First-principles data

β-cobalt aluminide; PBEsol; volume: 11.2 Å³ per atom